Computed values

[r²SCAN] SnCdGe2N4 [Cm]: electron effective mass m* = 0.45 mₑ
[PBE] SnGeN2 [Ima2], +1.5% biaxial strain in the (010) plane: electron effective mass m* = 0.28 mₑ
[PBEsol] W3TeO12 [Amm2] (remark: doubtful): electron effective mass m* = 0.49 mₑ
[r2SCAN+rVV10] 1T-hafnium(IV) selenide: electron effective mass m* = 0.49 mₑ
[PBE] magnesium lithium phosphide (MgLiP) [Pnma]: electron effective mass m* = 0.31 mₑ
[PBE] lead magnesium sulfide (PbMgS2) [P3m1]: electron effective mass m* = 0.50 mₑ
[PBE+D3(BJ)] tungsten molybdenum selenide (WMoSe4) [P-6m2], +1.5% biaxial strain in (0001), no Poisson relaxation: electron effective mass m* = 0.56 mₑ
[PBE] barium calcium titanium oxide (BaCaTi2O6) [P4/mmm], shear strain of +5.4% between the [110] and [001] directions: electron effective mass m* = 0.61 mₑ
[PBEsol] KLaSn2O6 [P4/mmm], +2% uniaxial strain along [001]: electron effective mass m* = 0.20 mₑ
[PBE+D3(BJ)] Mo4S7Se [P3m1], -1% (0001) biaxial strain: electron effective mass m* = 0.60 mₑ
[PBE] ZnV2O6 [C2], +0.75% biaxial strain in the (001) plane: electron effective mass m* = 3.85 mₑ
[TPSS] NaH (sodium hydride) [Fm-3m], +2.4% [001] uniaxial strain, lateral dimensions fixed: electron effective mass m* = 0.49 mₑ
[PBEsol] Ca3BiPO8 [R3m]: electron effective mass m* = 0.29 mₑ
[PBE] MgZnSe2 [R-3m], +2% uniaxial strain along [0001], other dimensions held (remark: doubtful: the gap is so narrow that the bands may be inverted): electron effective mass m* = 0.21 mₑ
[PBEsol] yttrium gallium aluminum nitride (YGaAlN3) [Imm2], under an applied pressure of 4 GPa (remark: doubtful): electron effective mass m* = 0.42 mₑ
[r2SCAN+rVV10] Pb3ZrTi2O9 [Cmm2], +2.25% shear strain between [010] and [100] (remark: doubtful): electron effective mass m* = 1.20 mₑ
[PBE+D3] mercury lead selenide (HgPbSe2) [P3m1]: electron effective mass m* = 0.17 mₑ
[PBE] matlockite (PbFCl) [P4/nmm], under an applied pressure of 2 GPa: electron effective mass m* = 0.41 mₑ
[PBE] Mg5ZnO6 [C2/m]: electron effective mass m* = 0.33 mₑ
[PBEsol] MnCl2 (manganous chloride), two-dimensional crystal, lattice parameters set to MgCl2 values: electron effective mass m* = 1.30 mₑ
[GLLB-SC] lithium bismuth lead oxide (LiBiPb2O6) [R3] (remark: doubtful): electron effective mass m* = 3.97 mₑ
[PBEsol] Te2Ta2O9 [Fdd2], lattice parameters set to Te2V2O9 values: electron effective mass m* = 0.73 mₑ
[PBEsol] barium lead hafnium oxide (BaPbHf2O6) [P4/mmm], under an applied pressure of 2.5 GPa (remark: doubtful): electron effective mass m* = 0.82 mₑ
[LDA] lead cadmium chloride (Pb2CdCl6) [I4/mmm] (remark: doubtful): electron effective mass m* = 0.26 mₑ